{"compound": "solid CH3NOSi (SMILES O=C=N[SiH3])", "system": "molecular crystal, space group Pnma, 4 formula units per primitive cell", "method": "r2SCAN+rVV10//rev-vdW-DF2", "remark": "the same calculation in rev-vdW-DF2 missed its lab check on differences between like compounds", "sublimation energy excluding zero-point and thermal contributions [kJ mol⁻¹]": 50.9, "subl. enthalpy (298 K) [kJ mol⁻¹]": 44.8}